Simulation summary

Within PBEsol on r²SCAN geometries, dissolved Cu in Mo2C (space group Pbcn) (rich limits set by the pure elements or spontaneous vacancies, ignoring other compounds) (remark: the same calculation in r2SCAN missed its lab check) is found to have an equilibrium activation energy of diffusion by Mo vacancies, from its most stable site (Mo-rich) of 5.53 eV and an equilibrium activation energy of diffusion by Mo vacancies, from its most stable site (C-rich) of 5.23 eV. Within optB86b-vdW on r²SCAN geometries, Ni dissolved in molybdenum disilicide (space group I4/mmm, No. 139) (chemical-potential range limited by precipitation of the pure elements or by vacancies forming spontaneously, without other compounds as competing phases) (remark: the same calculation in r2SCAN missed its lab check; may not be converged with the cell's size; this route is in doubt) is found to have an equilibrium activation energy of diffusion by Mo vacancies, from its most stable site (Mo-rich) of 10.46 eV, an equilibrium activation energy of diffusion by Si vacancies, from its most stable site (Mo-rich) of 2.33 eV, an equilibrium activation energy of diffusion by Mo vacancies, from its most stable site (Si-rich) of 7.77 eV and an equilibrium activation energy of diffusion by Si vacancies, from its most stable site (Si-rich) of 3.78 eV. Within PBEsol on r²SCAN geometries, Co dissolved in dimolybdenum nitride (space group I4_1/amd, No. 141) (chemical-potential range limited by precipitation of the pure elements or by vacancies forming spontaneously, without other compounds as competing phases) (remark: the same calculation in r2SCAN missed its lab check; the host's order may not be its lowest; the perfect host can distort, which makes this less sure; may not be converged with the cell's size; this route is in doubt) is found to have an equilibrium activation energy of diffusion by Mo vacancies, from its most stable site (Mo-rich) of 2.87 eV and an equilibrium activation energy of diffusion by Mo vacancies, from its most stable site (N-rich) of 2.57 eV.